First-principles data

With r2SCAN, we obtain for Bi_{Sn} in rutile tin(IV) oxide [No. 136] (charge +1, atom: Sn with 6 O at 2.05 to 2.09 Å, 3.2 Å from the defect) a Bader charge of Sn (ground state) of 2.58 e and a change in the Bader charge of Sn (from the perfect crystal) of 0.00 e.
Calculations on Sn_{As} in zinc-blende gallium monoarsenide [No. 216] (charge -1, atom: Sn with 4 Ga at 2.53 to 2.54 Å, part of the defect) with r2SCAN yield a Bader charge of Sn (ground state) of -0.07 e.
Calculations on Sn_{Mg} in rock-salt magnesium monoxide (charge 0, atom: Sn with 6 O at 2.30 to 2.31 Å, part of the defect) with r2SCAN yield a Bader charge of Sn (ground state) of 1.33 e.
With r2SCAN, we obtain for Sn_i in amorphous Al2O3 (for q = +4, averaged over cells with only the lowest-energy site of each counted) (remark: a learned potential made the glass) a Bader charge of Sn of 2.54 e and a net spin moment of 0 μB.
Calculations on substitutional Sn on the Si site at the (111) intrinsic stacking fault in cubic carborundum [No. 216] (q = 0) with r2SCAN (VASP) yield a Bader charge of Sn (on the site nearest the fault plane) of 1.6 e, a shortest Sn-C distance (on the site nearest the fault plane) of 2.090 Å, a displacement of Sn off its site (on the site nearest the fault plane) of 0.01 Å, a Bader charge of Sn (far from the fault) of 1.5 e, a shortest Sn-C distance (far from the fault) of 2.087 Å and a displacement of Sn off its site (far from the fault) of 0.00 Å.
With r2SCAN (VASP), we obtain for substitutional Sn on the Si site at the I3 (T2) (0001) stacking fault in hexagonal elemental silicon [No. 194] (q = 0) a Bader charge of Sn (on the site nearest the fault plane) of 0.1 e, a shortest Sn-Si distance (on the site nearest the fault plane) of 2.525 Å, a displacement of Sn off its site (on the site nearest the fault plane) of 0.01 Å, a Bader charge of Sn (far from the fault) of 0.1 e, a shortest Sn-Si distance (far from the fault) of 2.530 Å and a displacement of Sn off its site (far from the fault) of 0.01 Å.
Calculations on substitutional Sn on the Ga site at the (111) intrinsic stacking fault in cubic gallium(III) antimonide [No. 216] (q = +1) with r2SCAN yield a Bader charge of Sn (on the site nearest the fault plane) of 0.37 e, a distance from Sn to its nearest atom (on the site nearest the fault plane) of 2.814 Å, a Bader charge of Sn (far from the fault) of 0.37 e and a distance from Sn to its nearest atom (far from the fault) of 2.812 Å.
With r2SCAN, we obtain for Sn_i in amorphous TaC (initial guess: largest voids, structure relaxed, mean across sites) (remark: a learned potential made the glass) a Bader charge of Sn (at the easiest hop's saddle) of 0.31 e, a Bader volume of Sn (at the easiest hop's saddle) of 18.9 Å³, a magnetic moment of Sn (at the easiest hop's saddle) of 0.0 μB and a distance from Sn to its nearest atom (at the easiest hop's saddle) of 2.24 Å.
Calculations on F on O's site next to Sn on Si's site in alpha-quartz SiO2 [P3221] (charge +1, atom: Sn with 4 O at 1.88 to 2.24 Å, part of the defect) with r2SCAN yield a Bader charge of Sn (ground state) of 2.49 e.